Task: estimate the DFT-LDA result for a (100) film of Zr4PtZn (about 11 Å thick ({001} on the underlying tetragonal axes)).
Answer: density of states N(E) averaged over approximately EF ± 0.2 eV 1.214 states/eV per atom